Crystal  Space group  Method  Result  expt.
TiNbPd  P4/nmm  r²SCAN  electrons per atom (filled shells, Ti 3d) 2.7; band centre from the Fermi level (filled shells, Ti 3d) -1.68 eV; electrons per atom (filled shells, Nb 4d) 4.4; band centre from the Fermi level (filled shells, Nb 4d) -1.72 eV; electrons per atom (filled shells, Pd 4d) 9.3; band centre from the Fermi level (filled shells, Pd 4d) -3.41 eV  -
orthorhombic Sc8Ru2Pt  Imm2, No. 44  r²SCAN  wavelength (dip in reflectance) 460 nm; reflectance (dip in reflectance) 46 %  -
orthorhombic Cd3TeS2  Fdd2, No. 43  r2SCAN+rVV10  bulk over shear modulus 3.59; longitudinal sound speed 3.78 km/s; transverse sound speed 1.70 km/s; mean sound speed 1.92 km/s; Debye temperature 188 K; minimum lattice thermal conductivity 0.43 W/(m K)  -
tetragonal LiScF4  I4_1/a, No. 88  r²SCAN  bulk over shear modulus 2.97; longitudinal sound speed 6.53 km/s; transverse sound speed 3.15 km/s; mean sound speed 3.54 km/s; Debye temperature 484 K; minimum lattice thermal conductivity 1.5 W/(m K)  -
MgCu5Zn2  P4/mmm  r²SCAN  states at the Fermi level 0.27 per eV per atom  -
cubic Ti2NiIr  Fm-3m, No. 225  r²SCAN  mean Bader charge (Ti) 1.46 e; mean Bader charge (Ni) -0.73 e; mean Bader charge (Ir) -2.20 e  -
Cs3Yb(SO4)3  Cc  r²SCAN  net magnetic moment 0.00 μB/atom  -
triclinic C18H16N2  P-1, No. 2  r2SCAN+rVV10  hole mass (along a) 1.6 m_e  -
triclinic C14H10FN3O  P-1, No. 2  r2SCAN+rVV10  volume 9.5 Å³/atom  -
monoclinic FrTlMnCl4  P2_1/m, No. 11  HSE  computed band gap 4.69 eV  -
cubic ScCoIrGa  F-43m, No. 216  r²SCAN  nearest neighbours (Co–Ga) 2.65 Å; nearest neighbours (Ir–Ga) 2.65 Å; nearest neighbours (Sc–Co) 2.65 Å  -
monoclinic CuNb(PO4)2  P2_1/m, No. 11  r²SCAN  volume 12.5 Å³/atom  -
orthorhombic Sc3CuN  Imma, No. 74  r²SCAN  electrons per atom (filled shells, Sc 3d) 1.8; band centre from the Fermi level (filled shells, Sc 3d) -1.81 eV; electrons per atom (filled shells, Cu 3d) 9.6; band centre from the Fermi level (filled shells, Cu 3d) -3.09 eV; electrons per atom (filled shells, N 2p) 4.3; band centre from the Fermi level (filled shells, N 2p) -4.01 eV  -
rhombohedral SrCuAu4In2  R-3m, No. 166  r²SCAN  colour CIELAB (L*) 85; colour CIELAB (a*) 3; colour CIELAB (b*) 5; colour CIELAB (C*) 6  -
Ca4MnF10  R-3m  r2SCAN+U  largest spin moment within a sphere 4.36 μB  -
monoclinic NiPt8Cu2  C2/m, No. 12  r²SCAN  states at the Fermi level 0.97 per eV per atom  -
Ba2Pd4InBi3  P-4m2  r2SCAN+rVV10  electrons per atom (filled shells, Ba 5p) 6.0; band centre from the Fermi level (filled shells, Ba 5p) -13.59 eV; electrons per atom (filled shells, Pd 4d) 9.4; band centre from the Fermi level (filled shells, Pd 4d) -2.94 eV; electrons per atom (filled shells, In 5s) 1.4; band centre from the Fermi level (filled shells, In 5s) -5.44 eV  -
tetragonal Pt2AuGa2  P4/mbm, No. 127  r²SCAN  electrons per atom (filled shells, Ga 4p) 2.3; band centre from the Fermi level (filled shells, Ga 4p) -4.84 eV  -
triclinic Cd(C4H3N2Cl)2(SCN)2  P-1, No. 2  r2SCAN+rVV10  distance to the next valence band 0.06 eV  -
ScFe4Zn8  I4/mmm  r²SCAN  nearest neighbours (Fe–Zn) 2.50 Å; nearest neighbours (Sc–Zn) 2.89 Å  -
monoclinic SrMnGe2  P2_1/m, No. 11  r²SCAN  mean Bader charge (Sr) 1.38 e; mean Bader charge (Mn) 0.46 e; mean Bader charge (Ge) -0.92 e  -
orthorhombic Sb2S3  -  r2SCAN+rVV10 shifted to the HSE06 gap  refractive index at long wavelengths 3.37; electronic permittivity 11.4; refractive index at 589 nm 4.17; birefringence at long wavelengths 0.553; birefringence at 589 nm 0.980; onset of direct absorption at 1 per μm 1.98 eV  refractive index = 3.308 (at 1550 nm, crystalline state, ellipsometry), electronic permittivity = 9.5 (along c, 320 K, infrared reflectance), size of the birefringence = 0.37 (stibnite, single crystal, at 431 nm, difference of two measured principal indices)
monoclinic C12H13NO  P2_1, No. 4  r2SCAN+rVV10  distance to the next valence band 0.00 eV  -
orthorhombic LaMgCu10  Pmmm, No. 47  r²SCAN  mean Bader charge (La) 1.48 e; mean Bader charge (Mg) 1.59 e; mean Bader charge (Cu) -0.31 e  -
Pt2Cu  Cmcm  r²SCAN  reflectance (450 nm) 64 %; reflectance (550 nm) 70 %; reflectance (633 nm) 74 %; reflectance (650 nm) 74 %  -
CaIn2Si2O8  P21/c  r²SCAN  bulk modulus 81 GPa  -
tetragonal Ga3Sn5F19  I4cm, No. 108  r2SCAN shifted to the HSE06 gap  onset of direct absorption at 1 per μm 5.34 eV; computed onset above band gap 0.26 eV; onset of direct absorption at 10 per μm 5.75 eV; direct absorption at 589 nm 0.00 per μm; efficiency of an ideal solar cell 0.5 μm thick by direct absorption 0.0 %  -
rhombohedral Zr3RuS6  R-3, No. 148  r²SCAN  mean interband ε2 from 800 to 2500 nm 17  -
rhombohedral La4Cd3In  R-3m, No. 166  r²SCAN  field gradient Vzz (In) -0.66 ×10²¹ V/m²; field gradient's asymmetry (In) 0.00; quadrupole coupling size (In) 12.3 MHz; highest NQR line (In) 2.04 MHz  -
monoclinic BaTiF5  C2/c, No. 15  r2SCAN+U  electrons per atom (filled shells, Ba 5p) 5.9; band centre from the valence band top (filled shells, Ba 5p) -12.30 eV; electrons per atom (filled shells, Ti 3d) 1.9; band centre from the valence band top (filled shells, Ti 3d) -3.33 eV; electrons per atom (filled shells, F 2p) 5.6; band centre from the valence band top (filled shells, F 2p) -5.30 eV  -
orthorhombic Ta3N5  -  r²SCAN  electron mass (along a) 0.21 m_e; electron mass (along c) 0.86 m_e; electron mass (along b) 3.6 m_e  -
orthorhombic AgBi2F11  Ibam, No. 72  r²SCAN  plasma frequency 0.69 eV; rms Fermi velocity 1.40 ×10⁵ m/s; resistivity times mean free path 206 ×10⁻¹⁶ Ω m²; lowest plasma frequency 0.65 eV; highest plasma frequency 0.74 eV; resistivity times mean free path along best axis 144 ×10⁻¹⁶ Ω m²  -